Computed values

With r2SCAN meta-GGA, we obtain for orthorhombic Ba2K3F8 [No. 65] a magnetic moment of 0.1 μB/atom.

With r2SCAN meta-GGA, we obtain for cubic BiCo6Y12 [No. 204] a magnetic moment of 0.1 μB/atom.

With r2SCAN meta-GGA, we obtain for K3NpZr2S6 [C2/m] a magnetic moment of 0.0 μB/atom.

With r2SCAN meta-GGA, we obtain for triclinic Li2KSiF8 [No. 2] a magnetic moment of 0.1 μB/atom.

Calculations on hexagonal AlTiSc [No. 194] with r2SCAN meta-GGA yield a magnetic moment of 0.6 μB/atom.

With r2SCAN meta-GGA, we obtain for cubic Al20V2U [No. 227] a magnetic moment of 0.0 μB/atom.

Calculations on rhombohedral U4Na3O12 [No. 148] with r2SCAN+U yield a magnetic moment of 0.0 μB/atom.

Calculations on tetragonal Ni15Mn4Zr [No. 123] with r2SCAN meta-GGA yield a magnetic moment of 1.1 μB/atom.

With r2SCAN+U, we obtain for triclinic V4ZnCu3O14 [No. 1] a magnetic moment of 0.0 μB/atom.

Calculations on monoclinic FeP3O11 [No. 15] with r2SCAN+U yield a magnetic moment of 0.0 μB/atom.

Calculations on orthorhombic CoFe5Ta6 [No. 71] with r2SCAN meta-GGA yield a magnetic moment of 0.6 μB/atom.

Calculations on tetragonal TcTl2ClF5 [No. 107] with r2SCAN meta-GGA yield a magnetic moment of 0.0 μB/atom.

With r2SCAN+U, we obtain for rhombohedral CaTiSnP3O12 [No. 161] a magnetic moment of 0.1 μB/atom.

With r2SCAN+rVV10, we obtain for tetragonal PuTe2 [No. 129] a magnetic moment of 1.7 μB/atom.

Calculations on tetragonal HfYGe [No. 139] with r2SCAN meta-GGA yield a magnetic moment of 0.4 μB/atom.

Calculations on monoclinic GdSbI6 [No. 5] with r2SCAN+rVV10 yield a magnetic moment of 0.9 μB/atom.

With r2SCAN meta-GGA, we obtain for orthorhombic AlTi2Sc [No. 63] a magnetic moment of 0.0 μB/atom.

With r2SCAN meta-GGA, we obtain for monoclinic FeHf2Ge [No. 11] a magnetic moment of 0.0 μB/atom.

Calculations on orthorhombic CoCdBr4 [No. 20] with r2SCAN+U+rVV10 yield a magnetic moment of 0.0 μB/atom.

With r2SCAN+U, we obtain for orthorhombic Np2ThF11 [No. 72] a magnetic moment of 0.5 μB/atom.

Calculations on triclinic BaCo2As2O8 [No. 2] with r2SCAN+U yield a magnetic moment of 0.0 μB/atom.

Calculations on MnIrGe2 [Pmmn] with r2SCAN meta-GGA yield a magnetic moment of 0.8 μB/atom.

Calculations on tetragonal NiCoZrSi2 [No. 119] with r2SCAN meta-GGA yield a magnetic moment of 0.0 μB/atom.

With r2SCAN meta-GGA, we obtain for rhombohedral AlCr2C [No. 160] a magnetic moment of 0.0 μB/atom.